DFT results

According to r²SCAN, tetragonal SmBi<sub>2</sub>O<sub>4</sub>Br (P4/mmm) (temperature: 300 K) has a lattice thermal conductivity of 6.9 W/(m·K), a monoisotopic lattice thermal conductivity of 6.9 W/(m·K), a lattice contribution to the thermal conductivity with 100 nm grains of 4.7 W/(m·K), a lattice contribution to the thermal diffusivity of 3.4 mm²/s, a C<sub>V</sub> of 2.00 MJ/(m³ K) and a heat-capacity-weighted relative anharmonic linewidth (% of phonon frequency) of 2.8.
In experiments on CdS (P63mc), the thermal conductivity is 20 W/(m K) (300 K, approximate). At the r²SCAN+rVV10 level, CdS (R3m) (at 300 K) shows a lattice thermal conductivity of 9.7 W/(m·K), a monoisotopic lattice thermal conductivity of 10 W/(m·K), a lattice contribution to the thermal conductivity with 100 nm grains of 4.8 W/(m·K), a lattice contribution to the thermal diffusivity of 6.3 mm²/s, a C<sub>V</sub> of 1.53 MJ/(m³ K) and a heat-capacity-weighted relative anharmonic linewidth (% of phonon frequency) of 0.89.
According to r²SCAN+U, trigonal LaCrSeO<sub>6</sub> (P-31c) (temperature: 600 K) has a lattice thermal conductivity along the a axis of 4.2 W/(m·K), a LTC along the b-axis of 4.2 W/(m·K) and a lattice thermal conductivity along [001] of 2.8 W/(m·K).
At the r²SCAN level, orthorhombic MgTiN<sub>2</sub> (Pnma) (temperature: 600 K) shows a lattice thermal conductivity of 9.7 W/(m·K), a monoisotopic lattice thermal conductivity of 9.8 W/(m·K), a lattice contribution to the thermal conductivity with 100 nm grains of 6.7 W/(m·K), a lattice contribution to the thermal diffusivity of 3.0 mm²/s, a C<sub>V</sub> of 3.28 MJ/(m³ K) and a heat-capacity-weighted relative anharmonic linewidth (% of phonon frequency) of 4.0.
According to r²SCAN, ZnSeO4 (Cmcm) (at 600 K) has a lattice thermal conductivity of 1.8 W/(m·K), a monoisotopic lattice thermal conductivity of 1.8 W/(m·K), a lattice contribution to the thermal conductivity with 100 nm grains of 1.7 W/(m·K), a lattice contribution to the thermal diffusivity of 0.59 mm²/s, a C<sub>V</sub> of 3.10 MJ/(m³ K) and a heat-capacity-weighted relative anharmonic linewidth (% of phonon frequency) of 7.3.
According to r²SCAN+rVV10, triclinic Ge<sub>8</sub>Se<sub>7</sub>S (P-1) (temperature: 300 K) has a lattice thermal conductivity along the a axis of 5.7 W/(m·K), a LTC along the b-axis of 5.7 W/(m·K) and a lattice thermal conductivity along [001] of 2.0 W/(m·K).
According to r²SCAN, α-quartz-type BPO<sub>4</sub> (temperature: 600 K) has a lattice thermal conductivity of 6.7 W/(m·K), a monoisotopic lattice thermal conductivity of 6.8 W/(m·K), a lattice contribution to the thermal conductivity with 100 nm grains of 5.4 W/(m·K), a lattice contribution to the thermal diffusivity of 1.9 mm²/s, a C<sub>V</sub> of 3.46 MJ/(m³ K) and a heat-capacity-weighted relative anharmonic linewidth (% of phonon frequency) of 2.4.
At the r²SCAN level, La2Pt2O5 (P42/m) (at 600 K) shows a lattice thermal conductivity of 4.1 W/(m·K), a monoisotopic lattice thermal conductivity of 4.2 W/(m·K), a lattice contribution to the thermal conductivity with 100 nm grains of 3.1 W/(m·K), a lattice contribution to the thermal diffusivity of 1.5 mm²/s, a C<sub>V</sub> of 2.76 MJ/(m³ K) and a heat-capacity-weighted relative anharmonic linewidth (% of phonon frequency) of 2.2.
According to r²SCAN+U, monoclinic FeO (C2/c) (temperature: 600 K) has a lattice thermal conductivity along the a axis of 4.5 W/(m·K), a LTC along the b-axis of 5.0 W/(m·K) and a lattice thermal conductivity along [001] of 4.0 W/(m·K).
According to r²SCAN, trigonal Zn<sub>2</sub>SeS (P3m1) (temperature: 600 K) has a lattice thermal conductivity along the a axis of 7.6 W/(m·K), a LTC along the b-axis of 7.6 W/(m·K) and a lattice thermal conductivity along [001] of 7.7 W/(m·K).
According to r²SCAN, orthorhombic epsilon-Ga<sub>2</sub>O<sub>3</sub> (temperature: 600 K) has a lattice thermal conductivity of 2.0 W/(m·K), a monoisotopic lattice thermal conductivity of 2.0 W/(m·K), a lattice contribution to the thermal conductivity with 100 nm grains of 1.8 W/(m·K), a lattice contribution to the thermal diffusivity of 0.53 mm²/s, a C<sub>V</sub> of 3.74 MJ/(m³ K) and a heat-capacity-weighted relative anharmonic linewidth (% of phonon frequency) of 7.2.
According to r²SCAN, TbAl3(BO3)4 (R32) (at 600 K) has a lattice thermal conductivity of 5.1 W/(m·K), a monoisotopic lattice thermal conductivity of 5.1 W/(m·K), a lattice contribution to the thermal conductivity with 100 nm grains of 4.6 W/(m·K), a lattice contribution to the thermal diffusivity of 1.3 mm²/s, a C<sub>V</sub> of 3.80 MJ/(m³ K) and a heat-capacity-weighted relative anharmonic linewidth (% of phonon frequency) of 2.4.
At the r²SCAN+U level, triclinic FeTi<sub>4</sub>(PO<sub>4</sub>)<sub>6</sub> (P-1) (temperature: 300 K) shows a lattice thermal conductivity of 2.3 W/(m·K), a monoisotopic lattice thermal conductivity of 2.3 W/(m·K), a lattice contribution to the thermal conductivity with 100 nm grains of 2.0 W/(m·K), a lattice contribution to the thermal diffusivity of 1.1 mm²/s, a C<sub>V</sub> of 2.12 MJ/(m³ K) and a heat-capacity-weighted relative anharmonic linewidth (% of phonon frequency) of 3.3.
At the r²SCAN level, tetragonal BeS (P4<sub>2</sub>/mnm) (temperature: 600 K) shows a lattice thermal conductivity along the a axis of 22 W/(m·K), a LTC along the b-axis of 22 W/(m·K) and a lattice thermal conductivity along [001] of 38 W/(m·K).
At the r²SCAN level, SrGeV2O8 (C2/c) (at 600 K) shows a lattice thermal conductivity of 1.8 W/(m·K), a monoisotopic lattice thermal conductivity of 1.8 W/(m·K), a lattice contribution to the thermal conductivity with 100 nm grains of 1.6 W/(m·K), a lattice contribution to the thermal diffusivity of 0.67 mm²/s, a C<sub>V</sub> of 2.72 MJ/(m³ K) and a heat-capacity-weighted relative anharmonic linewidth (% of phonon frequency) of 5.4.
According to r²SCAN+rVV10, K2MgSn2S6 (C2/m) (at 600 K) has a lattice thermal conductivity along the a axis of 1.5 W/(m·K), a LTC along the b-axis of 1.4 W/(m·K) and a lattice thermal conductivity along [001] of 0.76 W/(m·K).
At the r²SCAN level, tetragonal MgHfWO<sub>6</sub> (P4<sub>2</sub>nm) (temperature: 300 K) shows a lattice thermal conductivity of 6.1 W/(m·K), a monoisotopic lattice thermal conductivity of 6.1 W/(m·K), a lattice contribution to the thermal conductivity with 100 nm grains of 4.0 W/(m·K), a lattice contribution to the thermal diffusivity of 2.3 mm²/s, a C<sub>V</sub> of 2.69 MJ/(m³ K) and a heat-capacity-weighted relative anharmonic linewidth (% of phonon frequency) of 2.6.
At the r²SCAN+rVV10 level, tetragonal In<sub>2</sub>SnS (I-42d) (temperature: 600 K) shows a lattice thermal conductivity of 1.8 W/(m·K), a monoisotopic lattice thermal conductivity of 1.8 W/(m·K), a lattice contribution to the thermal conductivity with 100 nm grains of 1.2 W/(m·K), a lattice contribution to the thermal diffusivity of 1.4 mm²/s, a C<sub>V</sub> of 1.34 MJ/(m³ K) and a heat-capacity-weighted relative anharmonic linewidth (% of phonon frequency) of 4.6.
At the r²SCAN level, tetragonal SrGaAlS<sub>4</sub> (P4/nbm) (temperature: 600 K) shows a lattice thermal conductivity along the a axis of 1.1 W/(m·K), a LTC along the b-axis of 1.1 W/(m·K) and a lattice thermal conductivity along [001] of 3.5 W/(m·K).
At the r²SCAN level, Ti3Rh5 (Pbam) (at 300 K) (remark: metallic, and in good metals electrons carry most of the heat; the lattice part leaves out scattering by electrons, so may be too high) shows a lattice thermal conductivity of 4.3 W/(m·K), a monoisotopic lattice thermal conductivity of 4.4 W/(m·K), a lattice contribution to the thermal conductivity with 100 nm grains of 3.4 W/(m·K), a lattice contribution to the thermal diffusivity of 1.6 mm²/s, a C<sub>V</sub> of 2.71 MJ/(m³ K) and a heat-capacity-weighted relative anharmonic linewidth (% of phonon frequency) of 1.2.
According to r²SCAN, MgPdTeO6 (P-31c) (at 300 K) has a lattice thermal conductivity along the a axis of 22 W/(m·K), a LTC along the b-axis of 22 W/(m·K) and a lattice thermal conductivity along [001] of 6.1 W/(m·K).
According to r²SCAN+rVV10, Ba2AsP (Cm) (at 600 K) has a lattice thermal conductivity of 1.4 W/(m·K), a monoisotopic lattice thermal conductivity of 1.4 W/(m·K), a lattice contribution to the thermal conductivity with 100 nm grains of 1.1 W/(m·K), a lattice contribution to the thermal diffusivity of 1.1 mm²/s, a C<sub>V</sub> of 1.29 MJ/(m³ K) and a heat-capacity-weighted relative anharmonic linewidth (% of phonon frequency) of 4.9.
At the r²SCAN+rVV10 level, monoclinic ZnBeTe<sub>2</sub> (Cm) (temperature: 300 K) shows a lattice thermal conductivity of 16 W/(m·K), a monoisotopic lattice thermal conductivity of 17 W/(m·K), a lattice contribution to the thermal conductivity with 100 nm grains of 6.7 W/(m·K), a lattice contribution to the thermal diffusivity of 11 mm²/s, a C<sub>V</sub> of 1.49 MJ/(m³ K) and a heat-capacity-weighted relative anharmonic linewidth (% of phonon frequency) of 0.58.
At the r²SCAN+rVV10 level, orthorhombic BaDyCuTe<sub>3</sub> (Cmcm) (temperature: 600 K) shows a lattice thermal conductivity along the a axis of 1.2 W/(m·K), a LTC along the b-axis of 0.52 W/(m·K) and a lattice thermal conductivity along [001] of 0.69 W/(m·K).
At the r²SCAN level, tetragonal NdBi<sub>2</sub>O<sub>4</sub>Cl (P4/mmm) (temperature: 600 K) shows a lattice thermal conductivity of 2.7 W/(m·K), a monoisotopic lattice thermal conductivity of 2.7 W/(m·K), a lattice contribution to the thermal conductivity with 100 nm grains of 2.4 W/(m·K), a lattice contribution to the thermal diffusivity of 1.2 mm²/s, a C<sub>V</sub> of 2.27 MJ/(m³ K) and a heat-capacity-weighted relative anharmonic linewidth (% of phonon frequency) of 7.5.
At the r²SCAN+U level, trigonal Al<sub>4</sub>Cr<sub>2</sub>O<sub>9</sub> (P-3c1) (temperature: 300 K) shows a lattice thermal conductivity of 28 W/(m·K), a monoisotopic lattice thermal conductivity of 28 W/(m·K), a lattice contribution to the thermal conductivity with 100 nm grains of 14 W/(m·K), a lattice contribution to the thermal diffusivity of 9.1 mm²/s, a C<sub>V</sub> of 3.06 MJ/(m³ K) and a heat-capacity-weighted relative anharmonic linewidth (% of phonon frequency) of 0.66.
At the r²SCAN level, monoclinic CaNb<sub>2</sub>O<sub>6</sub> (C2/m) (temperature: 300 K) shows a lattice thermal conductivity along the a axis of 6.1 W/(m·K), a LTC along the b-axis of 9.8 W/(m·K) and a lattice thermal conductivity along [001] of 4.4 W/(m·K).
According to r²SCAN+rVV10, tetragonal Ag<sub>4</sub>TiTe<sub>4</sub> (I-42m) (temperature: 300 K) has a lattice thermal conductivity of 0.62 W/(m·K), a monoisotopic lattice thermal conductivity of 0.62 W/(m·K), a lattice contribution to the thermal conductivity with 100 nm grains of 0.44 W/(m·K), a lattice contribution to the thermal diffusivity of 0.44 mm²/s, a C<sub>V</sub> of 1.39 MJ/(m³ K) and a heat-capacity-weighted relative anharmonic linewidth (% of phonon frequency) of 5.2.
At the r²SCAN+rVV10 level, orthorhombic BaLa<sub>2</sub>Se<sub>4</sub> (Cmcm) (temperature: 300 K) shows a lattice thermal conductivity of 1.3 W/(m·K), a monoisotopic lattice thermal conductivity of 1.3 W/(m·K), a lattice contribution to the thermal conductivity with 100 nm grains of 1.1 W/(m·K), a lattice contribution to the thermal diffusivity of 1.0 mm²/s, a C<sub>V</sub> of 1.24 MJ/(m³ K) and a heat-capacity-weighted relative anharmonic linewidth (% of phonon frequency) of 2.8.
At the r²SCAN level, FeB2 (Pnma) (at 600 K) shows a lattice thermal conductivity of 22 W/(m·K), a monoisotopic lattice thermal conductivity of 22 W/(m·K), a lattice contribution to the thermal conductivity with 100 nm grains of 15 W/(m·K), a lattice contribution to the thermal diffusivity of 4.2 mm²/s, a C<sub>V</sub> of 5.14 MJ/(m³ K) and a heat-capacity-weighted relative anharmonic linewidth (% of phonon frequency) of 1.1.
According to r²SCAN+rVV10, monoclinic KLaSiSe<sub>4</sub> (P2<sub>1</sub>) (temperature: 600 K) has a lattice thermal conductivity along the a axis of 0.48 W/(m·K), a LTC along the b-axis of 0.46 W/(m·K) and a lattice thermal conductivity along [001] of 0.30 W/(m·K).
At the r²SCAN level, trigonal SrVSeO<sub>6</sub> (P-31c) (temperature: 600 K) shows a lattice thermal conductivity of 2.5 W/(m·K), a monoisotopic lattice thermal conductivity of 2.5 W/(m·K), a lattice contribution to the thermal conductivity with 100 nm grains of 2.2 W/(m·K), a lattice contribution to the thermal diffusivity of 0.85 mm²/s, a C<sub>V</sub> of 2.97 MJ/(m³ K) and a heat-capacity-weighted relative anharmonic linewidth (% of phonon frequency) of 7.5.